Calculations on NbAu3SeS2Te (Cm, monoclinic) with WC (remark: doubtful: it includes the strain energy of another functional's geometry) yield an energy of mixing ΔE_mix (reference states: Au3NbSe3Te and Au3NbS3Te, both in space group R3m) of -1.847 meV/atom.
Calculations on Mo2ZrB2 (I4/mmm, tetragonal) (on the lattice of ZrV2B2) with LDA+SOC yield a calculated electronic band gap of 0.00 eV.
With GGA-PBEsol, we obtain for Zn2SeTe (I-42d, tetragonal) (remark: doubtful) a static ε_r of 11.1.
With MACE-MPA-0 (machine-learned potential), we obtain for PdRhTi4 (P4/mmm, tetragonal) an average volume per atom of 15.7 Å3/atom.